{"compound": "As1 Li1 Na2 Se4", "space_group": "No. 82", "method": "DD-r2SCANH", "calculated direct gap Eg,dir [eV]": 2.430, "median photon energy hν for optical transitions [eV]": 6.780}